Computed values

r2SCAN run on Mn3 Nb2 Re1(10-11) (P63/mmc, no. 194) finished: surface energy per unit area = 2.57 J/m^2
r2SCAN+rVV10 run on Ga3 N20 O56 Sc1(101) (I-4, no. 82) (remark: may be polar) finished: surface energy per unit area = 0.26 J/m^2
r2SCAN run on Lu3 Ni6 Si2(100) (Im-3m, no. 229), no spin finished: surface energy per unit area = 1.94 J/m^2
r2SCAN run on Mo24 W7 Zn1(110) (Fm-3m, no. 225) finished: surface energy per unit area = 3.05 J/m^2
r2SCAN+rVV10 run on Hg3BeSe4 (I-42m), (102) surface finished: surface energy per unit area = 0.37 J/m^2
r2SCAN run on Al1 Li1 O2(210) (P41212, no. 92) finished: surface energy per unit area = 1.66 J/m^2
r2SCAN run on Ga3 Ir1(102) (P42/n, no. 86) (remark: perhaps lowered by a distortion) finished: surface energy per unit area = 1.24 J/m^2
r2SCAN run on Cu2 Hg1 S3 Se1 Si1(010) (Cm, no. 8) finished: surface energy per unit area = 0.49 J/m^2
r2SCAN run on Al12 Mg1 O24 Se2 Sr7(01-12) (R3m, no. 160) (remark: may be polar) finished: surface energy per unit area = 1.32 J/m^2
r2SCAN+rVV10 run on Gd3 Pd4 Si4(100) (Immm, no. 71) finished: surface energy per unit area = 1.59 J/m^2
r2SCAN+rVV10 run on Bi4 Cd1 In4 S1(11-20) (R3m, no. 160) finished: surface energy per unit area = 0.37 J/m^2
r2SCAN run on Ba2 O7 Sb2(110) (Imma, no. 74) (remark: may be polar) finished: surface energy per unit area = 1.08 J/m^2
r2SCAN run on Al5 N3 O3(100) (Pmm2, no. 25) (remark: may be polar) finished: surface energy per unit area = 2.23 J/m^2
r2SCAN run on Nb4CuSi (P4/mcc), (221) surface finished: surface energy per unit area = 2.50 J/m^2
r2SCAN run on Al1 Cu3 S4(110) (I-42m, no. 121) finished: surface energy per unit area = 0.60 J/m^2
r2SCAN+rVV10 run on Cs2 Se4 W1(111) (Pnma, no. 62) finished: surface energy per unit area = 0.24 J/m^2
r2SCAN+rVV10 run on Cd1 Hg1 Se1 Te1(11-20) (R3m, no. 160) finished: surface energy per unit area = 0.32 J/m^2
r2SCAN run on Ag2 Al1 Sr2(310) (Immm, no. 71) finished: surface energy per unit area = 0.70 J/m^2
r2SCAN run on Hf4 O32 Os1 Sr23(110) (Cmmm, no. 65) finished: surface energy per unit area = 0.64 J/m^2
PBEsol run on CdRh2O4 (Fd-3m), (111) surface finished: surface energy per unit area = 1.60 J/m^2
r2SCAN run on B2 C2 Y1(001) (P4/mbm, no. 127) finished: surface energy per unit area = 1.77 J/m^2
r2SCAN run on As3 La1 Zn3(100) (Pnma, no. 62) finished: surface energy per unit area = 0.48 J/m^2
r2SCAN+rVV10 run on C2 F1 N1 O1 S1(103) (Pca21, no. 29) finished: surface energy per unit area = 0.14 J/m^2
r2SCAN+rVV10 run on S2 Sb3 Te2(001) (C2/m, no. 12) (remark: perhaps lowered by a distortion) finished: surface energy per unit area = 0.19 J/m^2